Simulation summary

When Al2BrClSSe (space group #6) ((1+1) SL) is calculated with CAM-B3LYP, the median energy of the optical transitions is 11.69 eV.

When SSeY (space group #47) ((1+1) SL) is calculated with HSEsol, the median energy of the optical transitions is 6.063 eV.

When ordered CuAl0.5Ga0.5S2 (space group #17) ((2+2) SL) is calculated with PBEsol, the median energy of the optical transitions is 5.378 eV.

When reidite (ZrSiO4) (space group I41/a) is calculated with PBEsol, the median energy of the optical transitions is 9.092 eV.

When tetragonal NbO4Y is calculated with HSE06, the median energy of the optical transitions is 9.863 eV.

We ran HSE06 on BCuHg2S2Se2 (space group #81) ((2+2) SL) and found that its median energy of the optical transitions is 4.410 eV.

We ran HSE06 on InN (space group #136) and found that its median energy of the optical transitions is 6.178 eV.

We ran SCAN on cubic perovskite O3SiSr and found that its median energy of the optical transitions is 12.57 eV.